Simulation summary

Formula, Space group, Case, expt., Method, Result
strontium indium oxide (SrIn12O19), P63/mmc, -, -, HSE06, calculated direct gap E_g^dir 1.88 eV; calculated SOC-corrected band gap 1.84 eV
inverse trirutile Mn2TeO6, P42/mnm, -, "density = 5.69 g/cm³ (trirutile, powder, 293 K, pycnometry)", r²SCAN, calculated density 5.69 g cm⁻³; energy relative to competing phases 48 meV/atom; cohesion energy 4.52 eV atom⁻¹
(001) Fe5GeB2 surface, I4/mcm, -, -, r2SCAN+rVV10, vacuum work function 4.88 eV
MgCu2GeSeS3, Cm, -, -, r²SCAN, calculated density 4.14 g cm⁻³; energy relative to competing phases 22 meV/atom; cohesion energy 3.78 eV atom⁻¹
BiAuO2, P21/m, "gap: HSE06, wavelength: 633, thickness: 500", -, "an independent-particle absorption spectrum with spin-orbit coupling (r2SCAN, with HSE06's shift)", calculated absorption onset relative to the band gap with spin–orbit coupling 0.64 eV; refractive index at 633 nm including spin-orbit coupling 2.90; birefringence at 633 nm with SOC 0.432
Y3NiSn3, Imm2, -, -, r2SCAN+rVV10, shear modulus G 33 GPa; E-modulus 87 GPa
rubidium cadmium tin sulfide (Rb2CdSnS4), I-42m, -, -, HSEsol, magnetic moment per atom 0.00 μB/atom
yttrium hafnium nitride (Y3HfN4), Pm-3m, -, -, r²SCAN, transport spin polarisation P_t (negative for minority spin) 0.00 %; lowest plasma frequency ω_p along any direction 4.69 eV; ħω_p (largest principal component) 4.69 eV; resistivity × mean free path (ρλ) 20.6 10⁻¹⁶ Ω m²; best-axis ρλ product 20.6 10⁻¹⁶ Ω m²; resistivity times electron mean free path along the axis where the product is largest 20.6 10⁻¹⁶ Ω m²